{"formula": "hydroxylated wurtzite ZnO(0001), with 5.6 bridging OH per nm²", "case": "Br atom (in Br3Sn; bonded to Sn, and to Zn of the surface; one of 2 alike) of the adsorbed product of the step O-H* + SnBr4 → O-SnBr3* + HBr, coverage 0.92 per nm²", "xc": "r²SCAN+rVV10", "remark": "the slab has an unscreened polarization field; the product may have lower forms", "interatomic distance between bonded Br and Sn atoms [Å]": 2.80, "interatomic distance of the Br-Zn bond (adsorbate to substrate) [Å]": 2.64, "vertical position with respect to the top non-H surface atom prior to adsorption [Å]": 1.3}